Calculated properties

Si₃GeSn₂ (space group P3m1, No. 156), neutral silicon-site vacancy (site 6 of 6), 36-atom supercell
functional: vdW-DF3-opt1
remark: doubtful: a label or description may not fit the structure that was computed
density of states within about 0.4 eV of the Fermi level: 0.231 states/eV per atom

In₃Pd₁₃ (space group Amm2, No. 38), cadmium at the indium position (next to 1 In and 11 Pd), 1/6 substitution
functional: HISS
density of states within about 0.4 eV of the Fermi level: 0.395 states/eV per atom

Nb2W2S7Te (space group P3m1), Sb substituting for Nb (3-fold site), 25% Sb
functional: r2SCAN
density of states within about 0.4 eV of the Fermi level: 0.366 states/eV per atom

B1 niobium(IV) carbide
functional: HSE03
density of states within about 0.4 eV of the Fermi level: 0.330 states/eV per atom

Ti4VN4 (space group I4/m), Nb substituting for V, 1 in 4
functional: HSE06
density of states within about 0.4 eV of the Fermi level: 0.309 states/eV per atom

GaNb₄Ge (space group P4/mcc, No. 124)
functional: PBEsol
density of states within about 0.4 eV of the Fermi level: 0.695 states/eV per atom
shear modulus (Hill average): 98.63 GPa
Young's modulus (Hill average): 251.8 GPa
elastic constant C11: 299.9 GPa
elastic constant C12: 121.0 GPa
elastic constant C13: 144.7 GPa

CsCl-type PdYb, neutral ytterbium-site vacancy, 32-atom supercell
functional: r2SCAN
remark: doubtful: the average over energy may be far from the value at the Fermi level itself, and can even change the other way
density of states within about 0.4 eV of the Fermi level: 8.247 states/eV per atom

Pt₂IrLa₃ (space group C2/m, No. 12), silver at the platinum position (site 2 of 2), 1/12 substitution
functional: r2SCAN+SOC
density of states within about 0.4 eV of the Fermi level: 0.584 states/eV per atom

V₄SiSb₂ (space group C2/c, No. 15), germanium at the silicon position, 1/4 substitution
functional: r2SCAN
density of states within about 0.4 eV of the Fermi level: 0.783 states/eV per atom

AlTa₃C₂ MAX phase
functional: rev-vdW-DF2
density of states within about 0.4 eV of the Fermi level: 0.194 states/eV per atom

MgYAg6 (space group C2/m), neutral Ag vacancy (next to 8 Ag, 3 Mg and 1 Y), 32-atom cell
functional: PBEsol
density of states within about 0.4 eV of the Fermi level: 0.405 states/eV per atom

In₂GeSTe₂ (space group P3m1, No. 156), neutral tellurium-on-sulfur antisite defect, 24-atom supercell
functional: HSE06
density of states within about 0.4 eV of the Fermi level: 0.281 states/eV per atom

Ti3Ru4Al (space group Pmmm), Fe substituting for Ru (next to 4 Al and 4 Ti), 1 in 16
functional: PBEsol
density of states within about 0.4 eV of the Fermi level: 0.448 states/eV per atom

Pt₄WMo (space group Pmmn, No. 59)
functional: HSE06
density of states within about 0.4 eV of the Fermi level: 0.423 states/eV per atom

Mo4As3P (space group Pm)
functional: optPBE-vdW
density of states within about 0.4 eV of the Fermi level: 0.685 states/eV per atom
energy of mixing from MoAs and MoP in the Pnma structure: 8.331 meV/atom

Sn₄Ag₃AuBa₂ (space group C222, No. 21), cesium at the barium position, 1/6 substitution
functional: GAM
density of states within about 0.4 eV of the Fermi level: 0.522 states/eV per atom

Al₂InTi₃ (space group P4/mmm, No. 123)
functional: TM
density of states within about 0.4 eV of the Fermi level: 0.840 states/eV per atom

HfCuAl5 (space group P4/mmm), neutral Cu-on-Hf antisite, 28-atom cell
functional: r2SCAN
density of states within about 0.4 eV of the Fermi level: 0.351 states/eV per atom

Pt₂W (space group C2/m, No. 12)
functional: PBEsol
density of states within about 0.4 eV of the Fermi level: 0.507 states/eV per atom

Sn₄S₃Se₃Te₂ (space group Pm, No. 6)
functional: HSE06+D3(BJ)
density of states within about 0.4 eV of the Fermi level: 0.119 states/eV per atom

Co₂RhW (space group Amm2, No. 38), neutral rhodium-on-tungsten antisite defect (site 1 of 2), 32-atom supercell
functional: r2SCAN
density of states within about 0.4 eV of the Fermi level: 0.670 states/eV per atom
spin polarisation near the Fermi level: -5.92 %
net spin moment of the cell: 18.05 μB
largest spin moment on one atom: 1.488 μB

TcCsCl₆ (space group R3̄m, No. 166), potassium at the cesium position, 1/4 substitution
functional: optB88-vdW
remark: doubtful: the average over energy may be far from the value at the Fermi level itself, and can even change the other way
density of states within about 0.4 eV of the Fermi level: 0.859 states/eV per atom

CuCaF₅ (space group P1̄, No. 2)
functional: PBEsol
remark: not the ground state
density of states within about 0.4 eV of the Fermi level: 0.256 states/eV per atom
spin polarisation near the Fermi level: 52.12 %
largest spin moment on one atom: 0.927 μB

NbHf₂TiC₄ (space group P2/m, No. 10)
functional: PBEsol
density of states within about 0.4 eV of the Fermi level: 0.247 states/eV per atom

Pd₅YCaGe₂ (space group P4/mmm, No. 123), arsenic at the germanium position, 1/8 substitution
functional: HSE06
density of states within about 0.4 eV of the Fermi level: 0.361 states/eV per atom

Ga₆V₆Hf (space group Immm, No. 71), neutral gallium-site vacancy (13-fold site), 26-atom supercell
functional: r2SCAN
density of states within about 0.4 eV of the Fermi level: 0.824 states/eV per atom

BiY₆Se₅ (space group C2/m, No. 12), tellurium at the selenium position (site 2 of 3), 1/15 substitution
functional: HSE06
density of states within about 0.4 eV of the Fermi level: 0.377 states/eV per atom

Al₂ScSi (space group I4̄m2, No. 119)
functional: PBEsol
density of states within about 0.4 eV of the Fermi level: 0.356 states/eV per atom

AlMg₄Ca₅ (space group P4/mmm, No. 123), neutral calcium-on-aluminum antisite defect, 40-atom supercell
functional: HSE06
density of states within about 0.4 eV of the Fermi level: 0.621 states/eV per atom

HfPdAu2 (space group Pmmn), neutral Hf-on-Au antisite, 32-atom cell
functional: optPBE-vdW
density of states within about 0.4 eV of the Fermi level: 0.472 states/eV per atom

Al₇AuSr₂ (space group P4mm, No. 99), neutral gold self-interstitial, 40-atom supercell
functional: r2SCAN+SOC
density of states within about 0.4 eV of the Fermi level: 0.290 states/eV per atom

Au₂Pt₃ (space group P3̄m1, No. 164), neutral carbon interstitial, 35-atom supercell
functional: PBEsol
density of states within about 0.4 eV of the Fermi level: 0.783 states/eV per atom